Computed values

- perovskite KZnF3 [Pm-3m]: optB86b-vdW ΔEf -2.70 eV per atom
- Ce3Ga3Ge2O10S3 [P-62c]: HSE06+D3 calculated band gap 3.14 eV